DFT results

Formula & Symmetry & Method & Remark & Result \\
\hline
monoclinic YWN₃ & C2/c & r2SCAN with HSE06 band edges & - & p-type pinning energy E_pin(p) − E_VBM 1.38 eV; n-type doping limit (E_CBM − EF) -0.23 eV \\
Mg2ZnS3 & Cc & r2SCAN with HSE06 band edges & - & p-type pinning energy E_pin(p) − E_VBM 0.28 eV; n-type doping limit (E_CBM − EF) 0.12 eV \\
monoclinic Sc₂GeTe₄ & C2/m & r2SCAN+rVV10 with HSE06 band edges & - & p-type pinning energy E_pin(p) − E_VBM 0.26 eV; n-type doping limit (E_CBM − EF) 0.53 eV \\
loellingite FeAs₂ & - & r2SCAN with HSE06 band edges & - & p-type pinning energy E_pin(p) − E_VBM -0.04 eV; n-type doping limit (E_CBM − EF) -0.63 eV \\
trigonal MgHgSe₂ & P3m1 & r2SCAN+rVV10 with HSE06 band edges & - & p-type pinning energy E_pin(p) − E_VBM -0.10 eV; n-type doping limit (E_CBM − EF) -0.50 eV \\
arsenopyrite-type RuSbS & - & r2SCAN with HSE06 band edges & - & p-type pinning energy E_pin(p) − E_VBM -0.40 eV; n-type doping limit (E_CBM − EF) -0.24 eV \\
CdZnSe2 & R3m & r2SCAN+rVV10 with HSE06 band edges & - & p-type pinning energy E_pin(p) − E_VBM -0.30 eV; n-type doping limit (E_CBM − EF) -0.50 eV \\
rhombohedral CdGa₄As₄S & R3m & r2SCAN with HSE06 band edges & - & p-type pinning energy E_pin(p) − E_VBM -0.24 eV; n-type doping limit (E_CBM − EF) -0.17 eV \\
B20 RuSi & - & r2SCAN with HSE06 band edges & - & p-type pinning energy E_pin(p) − E_VBM -1.18 eV; n-type doping limit (E_CBM − EF) -0.30 eV \\
zircon-type YAsO₄ & I4₁/amd & r2SCAN with HSE06 band edges & only lower bounds & p-type pinning energy E_pin(p) − E_VBM 0.86 eV; n-type doping limit (E_CBM − EF) 0.56 eV \\
M-type TbTaO₄ & - & r2SCAN with HSE06 band edges & only lower bounds & p-type pinning energy E_pin(p) − E_VBM 1.13 eV; n-type doping limit (E_CBM − EF) 0.48 eV \\
orthorhombic Y₄N₂S₃ & Pnnm & r2SCAN with HSE06 band edges & - & p-type pinning energy E_pin(p) − E_VBM 0.97 eV; n-type doping limit (E_CBM − EF) -1.08 eV \\
rhombohedral Al₄C₃ & - & r2SCAN with HSE06 band edges & - & p-type pinning energy E_pin(p) − E_VBM 0.00 eV; n-type doping limit (E_CBM − EF) -0.32 eV \\
orthorhombic AgTaS₃ & Cmcm & r2SCAN with HSE06 band edges & - & p-type pinning energy E_pin(p) − E_VBM -0.23 eV; n-type doping limit (E_CBM − EF) -0.04 eV \\
tetragonal Mg₃ZnO₄ & P4/mmm & r2SCAN with HSE06 band edges & - & p-type pinning energy E_pin(p) − E_VBM 0.21 eV; n-type doping limit (E_CBM − EF) 1.05 eV \\
monoclinic Cu₂HgSnTe₂Se₂ & C2 & r2SCAN+rVV10 with HSE06 band edges & - & p-type pinning energy E_pin(p) − E_VBM -0.07 eV; n-type doping limit (E_CBM − EF) -0.04 eV \\
Cu2CdGeSe3S & Cm & r2SCAN with HSE06 band edges & - & p-type pinning energy E_pin(p) − E_VBM 0.08 eV; n-type doping limit (E_CBM − EF) 0.26 eV \\
BaSb2O6 & P-31m & r2SCAN with HSE06 band edges & only lower bounds & p-type pinning energy E_pin(p) − E_VBM 1.17 eV; n-type doping limit (E_CBM − EF) -0.79 eV \\
ZnO & F-43m & r2SCAN with HSE06 band edges & - & p-type pinning energy E_pin(p) − E_VBM -0.03 eV; n-type doping limit (E_CBM − EF) -2.06 eV \\
pseudowollastonite (CaSiO3) & C2/c & r2SCAN with HSE06 band edges & only lower bounds & p-type pinning energy E_pin(p) − E_VBM 1.12 eV \\
tetragonal SrGe₂P₂ & P4₂mc & r2SCAN with HSE06 band edges & - & p-type pinning energy E_pin(p) − E_VBM 0.17 eV; n-type doping limit (E_CBM − EF) 0.27 eV \\
orthorhombic ZnAlON & Pmc2₁ & r2SCAN with HSE06 band edges & - & p-type pinning energy E_pin(p) − E_VBM 1.58 eV \\
PdF4 & Fdd2 & r2SCAN with HSE06 band edges & only lower bounds & p-type pinning energy E_pin(p) − E_VBM -0.88 eV; n-type doping limit (E_CBM − EF) -0.68 eV \\
tetragonal Ag₂BeSnSe₄ & I4̄2m & r2SCAN+rVV10 with HSE06 band edges & - & p-type pinning energy E_pin(p) − E_VBM -0.19 eV; n-type doping limit (E_CBM − EF) 0.01 eV \\